formula; space group; functional; result
orthorhombic MgAgAu; Imm2, No. 44; r²SCAN; electric field gradient asymmetry η at the magnesium nucleus 0.27
orthorhombic Y2Rh2Ir3B4; Fmmm, No. 69; r²SCAN; electric field gradient asymmetry η at the rhodium nucleus 0.69